{"compound": "the gas-phase dissociative electron attachment e⁻ + GaEt2 → GaEt + C2H5⁻", "method": "B2GP-PLYP-D3(BJ)//ωB97X-D3(BJ)", "remark": "not checked against measurements", "thermochemical threshold energy at 0 K [eV]": 1.57}
{"compound": "Ru (ruthenium)", "system": "Ni–vacancy pair moving on the Ru sublattice, path: the lowest for long-range travel", "method": "r²SCAN", "migration barrier [eV]": 2.04}
{"compound": "amorphous Si3N4 with 4.3 NH2 and 4.3 NH per nm²", "system": "reaction [C5H9O2]* + MoCl5 → Cl* + [C5H9O2]MoCl4 at a full inhibitor layer of pivalic acid (bound by tBuCOOH + NH2* → C5H9O2* + NH3; 3.4 per nm²), 1.16 nm² cell, gas at 10 Pa", "method": "transition-state theory on optB88-vdW//r2SCAN+rVV10", "remark": "not checked against measurements; from a constrained structure, not a true saddle; its edge-sharing tetrahedra may be unusually reactive; one patch of a glass that a learned potential made; the slab has a lower form; with estimated vibrations", "Arrhenius activation energy of the reaction from the adsorbed state (400 °C) [eV]": 5.65, "log10 of the rate constant of the reaction from the adsorbed state in s⁻¹ (400 °C)": -31.6, "log10 of the reaction probability per collision (400 °C)": -44.1}
{"compound": "low-density amorphous InGaZnO4 (4.75 g/cm³)", "system": "Ga atom (bonded to 4 O; 3.30 Å from the defect) at an O vacancy (charge +2; the missing O was bonded to 1 In and 1 Ga; nearest metals In at 2.4 Å, Ga at 2.5 Å, In at 3.0 Å, Ga at 3.3 Å and Zn at 3.3 Å)", "method": "LAK on r2SCAN geometries", "remark": "such values missed their lab check; a learned potential made the glass; includes a lasting rearrangement of the glass", "quadrupole coupling C_Q of ⁷¹Ga [MHz]": 28.5}
{"compound": "dichloro(tetramethylethylenediamine)cobalt adsorbed on α-cristobalite SiO2(101) with 4.9 single silanols per nm²", "system": "coverage 0.61 per nm², intact", "method": "r2SCAN+rVV10", "net Bader charge on the adsorbate [e]": 0.09, "vacuum level shift on adsorption [eV]": 0.07, "magnitude of the adsorbate's Hirshfeld spin moment [μB]": 2.96}
{"compound": "an N dangling bond (backed by three Ga) with S in place of the N near the interface of SiO2 on the polar faces of GaN", "system": "1.0 Å into the GaN from interface 2, the N face, (000-1), of GaN against SiO2", "method": "TASK", "remark": "one site in one model; one charge is only metastable; the defect moves or rebonds away from this site; the same calculation in HSE06 missed its lab check", "transition level above valence band of GaN (+2/+1) [eV]": -0.81}
{"compound": "β-tungsten monoboride", "method": "PBEsol", "remark": "not checked against measurements", "Fermi surface area summed over both spins [Å⁻²]": 43.9, "mean Fermi velocity [×10⁵ m/s]": 7.78, "density of states at the Fermi level [states/(eV atom)]": 0.408}
{"compound": "the reaction CHCCC* → CHC* + C2* on Mo(110)", "method": "r2SCAN+rVV10//rev-vdW-DF2", "remark": "not checked against measurements", "reaction energy (each species adsorbed separately) [eV]": -1.02}
{"compound": "Hf at the Cu(111)/TiN(111) coincidence interface with N-terminated TiN", "system": "one solute atom per 0.66 nm², matched at 4:3 surface cells, rotated by 30°, TiN strained by -2.4% and -2.4%", "method": "RPBE", "remark": "the same calculation in r2SCAN missed its lab check; an idealized interface, with no sites tried inside the TiN; the two sides sheared, so it depends on the coverage", "Rice-Wang change in the work of separation per solute atom (negative if embrittling) (solute on the Cu fracture surface) [eV]": 2.70}
{"compound": "hydrogen-covered silicon (001)-2×1 surface containing rebonded SB steps", "system": "reaction Si3H8(g) + H* → SiH3* + Si2H6(g) (exchange with a surface group; the molecule's Si atom gives one of its own H atoms to the leaving group, and takes the surface's) at a surface Si atom that is rebonded to a step, 4.73 nm² cell", "method": "transition-state theory on ωB97M-V//r2SCAN+rVV10 with a CCSD(T) cluster correction", "remark": "not checked against measurements; a lower path may exist", "log10 of the rate constant of crossing the barrier in s⁻¹ (from the adsorbed state, 800 °C)": 3.2, "log10 of the rate constant of crossing the barrier in s⁻¹ (from the adsorbed state, 1000 °C)": 4.7}
{"compound": "a-Ga2O3", "system": "Ga atom (bonded to 5 O at 1.85 to 2.02 Å) (the 3rd highest in coupling of 3 such), defect-free, quenched sample 2", "method": "LAK on r2SCAN geometries", "remark": "such values missed their lab check; a learned potential made the glass", "quadrupole coupling C_Q of ⁷¹Ga [MHz]": -15.5}
{"compound": "amorphous In-Ga-Zn oxide (In:Ga:Zn = 5:1:3)", "system": "O atom (bonded to 2 In and 1 Ga; 2.73 Å from the defect) at an O vacancy holding two H (charge 0; as two H on metals; the missing O was bonded to 2 In and 1 Zn; nearest metals In at 2.1 Å, In at 2.1 Å, Zn at 2.2 Å, In at 3.2 Å and Zn at 3.2 Å)", "method": "HSE06 on r2SCAN geometries", "remark": "such values missed their lab check; a learned potential made the glass", "quadrupole coupling C_Q of ¹⁷O [MHz]": 3.84}
{"compound": "the aqueous equilibrium [Cd(H2O)7]²⁺ + C3H4N2 ⇌ [Cd(C3H4N2)(H2O)5]²⁺ + 2 H2O", "system": "ligand, in any protonation state: pyrazole", "method": "LC-ωPBE-D3(BJ)/SMD//B3LYP-D4 with no outer waters", "remark": "the same calculation in ωB97M-V/SMD missed its lab check; the method's mean absolute error on like measurements is 8.8 log units", "log10 of the binding constant at 25 °C": 4.4}
{"compound": "freestanding HfO2 membrane with (100) faces and 6 cation layers, derived from the polar oIII polymorph (Pca2_1)", "system": "polar axis c, 1×2 cell, bare, doped with 2 Gd for Hf and 1 O vacancy per 51 Å² cell, dopants in the middle layers", "method": "r2SCAN+rVV10", "remark": "not checked against measurements; the doped film is only metastable", "solution energy (taking up bixbyite Gd2O3 and giving off monoclinic HfO2) [eV per Gd]": 0.765, "magnitude of the change on doping in the vacuum-level step [eV]": 0.44}
{"compound": "hydroxylated (-111)-oriented monoclinic HfO2 surface with 2.3 × 10¹⁴ terminal and 2.3 × 10¹⁴ bridging OH per cm²", "system": "band of the bend of OH bonded to two Hf (mixed with the Hf-O stretch of OH bonded to two Hf; the 4th highest in wavenumber of 5 such; one mode per cell) at the reacting site after the step O-HfCl3* + H2O → O-HfCl2(OH)* + HCl (earlier: HfCl4 binds at O-H and loses Cl as HCl), 1.3 nm² cell", "method": "r2SCAN+rVV10", "remark": "the product may have lower forms", "share of the named motion in the band [%]": 53}
{"compound": "second transition state in the aqueous cleavage of the Si-Si bond of Si(SiH3)2(OH)-SiH3 (a cluster model of silicon) by HF", "system": "6 further explicit waters, etchant at 1 mol/L, associative path; at this point: Si-Si breaks", "method": "ωB97M-V/SMD//B3LYP-D4", "Si-Si Wiberg bond order (bond to the leaving group)": 0.07, "intrinsic atomic orbital charge on the central Si [e]": 1.10, "intrinsic atomic orbital charge on the leaving Si [e]": -0.27}